Within HISS, the H-decorated N_O defect in the near-interface region of a-Al2O3 on bixbyite In2O3(001) (site in bixbyite In2O3, depth 0.1 Å, origin at interface 1) (remark: one site in one model; includes a wider rearrangement of the stack; the passivant doesn't stay bonded at the defect; not checked against measurements) is found to have a binding energy of H relative to a free H atom (positive if bound), charge state +3 before and after binding of 3.76 eV, a binding energy of H relative to a free H atom (positive if bound), charge state +2 before and after binding of 3.71 eV, a binding energy of H relative to a free H atom (positive if bound), charge state +1 before and after binding of 4.42 eV and a binding energy relative to an isolated H atom (positive when bound) with the Fermi level at the valence band maximum of bixbyite In2O3 of 5.48 eV.